Simulation summary

| Formula | Symmetry | System | Method | Result |
|---|---|---|---|---|
| α-Fe2O3 | R-3c | (01-12) surface | r2SCAN+U | adsorption energy E_ads of CO on a surface metal or metalloid cation -0.42 eV |
| Fe9Ti7O24 | P1 | (001) surface, on: cation | r2SCAN+U | adsorption energy E_ads of CO on a surface metal or metalloid cation -0.57 eV |
| orthorhombic calcium zirconium trioxide | Pnma | (001) surface | r²SCAN | adsorption energy E_ads of CO on a surface metal or metalloid cation -0.37 eV |
| O4 Ti1 V2 | Cmmm | (201) surface, on: cation, u: V 3.5 | r2SCAN+U with 3.5 eV on V | adsorption energy E_ads of CO on a surface metal or metalloid cation -0.68 eV; adsorption energy E_ads of H2O on a surface metal or metalloid cation -0.79 eV; E_ads(CO) − E_ads(H2O) on a metal or metalloid ion 0.11 eV |
| As2 Mn1 O6 | P-31m | (0001) surface, on: cation | r2SCAN+U | adsorption energy E_ads of CO on a surface metal or metalloid cation -0.67 eV; adsorption energy E_ads of H2O on a surface metal or metalloid cation -1.24 eV; E_ads(CO) − E_ads(H2O) on a metal or metalloid ion 0.57 eV |
| Mo1 O3 Y1 | Pnma | (121) surface | r2SCAN+U | adsorption energy E_ads of CO on a surface metal or metalloid cation -1.17 eV |
| NiWO4 (nickel tungsten oxide) | P2/c | (010) surface, on: cation, u: Ni 0 | r2SCAN+U with 0 eV on Ni | adsorption energy E_ads of CO on a surface metal or metalloid cation -0.68 eV; adsorption energy E_ads of H2O on a surface metal or metalloid cation -0.99 eV; E_ads(CO) − E_ads(H2O) on a metal or metalloid ion 0.31 eV |
| Co1 Li3 Mn2 O6 | C2 | (10-1) surface, on: cation | r2SCAN+U | adsorption energy E_ads of CO on a surface metal or metalloid cation -0.44 eV; adsorption energy E_ads of H2O on a surface metal or metalloid cation -0.55 eV; E_ads(CO) − E_ads(H2O) on a metal or metalloid ion 0.10 eV |
| In3 O7 V1 | P2_1/c | (211) surface, on: cation | r2SCAN+U | adsorption energy E_ads of CO on a surface metal or metalloid cation -0.61 eV; adsorption energy E_ads of H2O on a surface metal or metalloid cation -1.47 eV; E_ads(CO) − E_ads(H2O) on a metal or metalloid ion 0.86 eV |
| inverse spinel diiron nickel tetraoxide | Imma | (110) surface | r2SCAN+U | adsorption energy E_ads of CO on a surface metal or metalloid cation -0.58 eV |
| O4 Sr1 Tb2 | Pnma | (001) surface | r²SCAN | adsorption energy E_ads of CO on a surface metal or metalloid cation -0.43 eV |
| Ba1 Gd2 Ni1 O5 | Immm | (010) surface | r²SCAN | adsorption energy E_ads of CO on a surface metal or metalloid cation -0.31 eV |
| R-phase bismuth iron oxide | - | (02-21) surface | r2SCAN+U | adsorption energy E_ads of CO on a surface metal or metalloid cation -0.35 eV |
| Ca1 Co2 O4 | I4_1/a | (211) surface | r2SCAN+U | adsorption energy E_ads of CO on a surface metal or metalloid cation -1.01 eV |
| fresnoite-type Rb2V3O8 | - | (100) surface | r²SCAN | adsorption energy E_ads of CO on a surface metal or metalloid cation -0.19 eV |
| As2 Ca1 O6 | P-31m | (10-12) surface, on: cation | r²SCAN | adsorption energy E_ads of CO on a surface metal or metalloid cation -0.38 eV; adsorption energy E_ads of H2O on a surface metal or metalloid cation -1.15 eV; E_ads(CO) − E_ads(H2O) on a metal or metalloid ion 0.77 eV |
| Sr2GeO4 | P21/c | (10-1) surface | r²SCAN | adsorption energy E_ads of CO on a surface metal or metalloid cation -0.27 eV |
| O4 Pt1 V1 | I4_1md | (100) surface, on: cation | r2SCAN+U | adsorption energy E_ads of CO on a surface metal or metalloid cation -1.30 eV; adsorption energy E_ads of H2O on a surface metal or metalloid cation -0.88 eV; E_ads(CO) − E_ads(H2O) on a metal or metalloid ion -0.41 eV |
| Ag2GaAlO4 | P-3m1 | (10-10) surface | r²SCAN | adsorption energy E_ads of CO on a surface metal or metalloid cation -0.39 eV |
| O5 Ti2 V1 | Cc | (010) surface, on: cation | r2SCAN+U | adsorption energy E_ads of CO on a surface metal or metalloid cation -1.14 eV |
| Magnéli phase tetravanadium heptoxide | - | (011) surface, on: cation | r2SCAN+U | adsorption energy E_ads of CO on a surface metal or metalloid cation -0.82 eV; adsorption energy E_ads of H2O on a surface metal or metalloid cation -1.20 eV; E_ads(CO) − E_ads(H2O) on a metal or metalloid ion 0.38 eV |
| NiAsO3 | P-31m | (10-10) surface, on: cation | r2SCAN+U | adsorption energy E_ads of CO on a surface metal or metalloid cation -0.75 eV; adsorption energy E_ads of H2O on a surface metal or metalloid cation -1.21 eV; E_ads(CO) − E_ads(H2O) on a metal or metalloid ion 0.46 eV |
| LuCrO3 (lutetium chromite) | Pnma | (100) surface, on: cation | r2SCAN+U | adsorption energy E_ads of CO on a surface metal or metalloid cation -0.73 eV |
| Ba1 O16 V8 | P-1 | (011) surface | r2SCAN+U | adsorption energy E_ads of CO on a surface metal or metalloid cation -0.51 eV |
| α-copper(II) orthovanadate | P-1 | (011) surface, on: cation | r2SCAN+U | adsorption energy E_ads of CO on a surface metal or metalloid cation -0.26 eV; adsorption energy E_ads of H2O on a surface metal or metalloid cation -0.75 eV; E_ads(CO) − E_ads(H2O) on a metal or metalloid ion 0.49 eV |
| Sc3GaO6 | R-3 | (21-31) surface | r²SCAN | adsorption energy E_ads of CO on a surface metal or metalloid cation -0.55 eV |
| SrAs2O6 | P-31m | (0001) surface, on: cation | r²SCAN | adsorption energy E_ads of CO on a surface metal or metalloid cation -0.42 eV; adsorption energy E_ads of H2O on a surface metal or metalloid cation -1.25 eV; E_ads(CO) − E_ads(H2O) on a metal or metalloid ion 0.83 eV |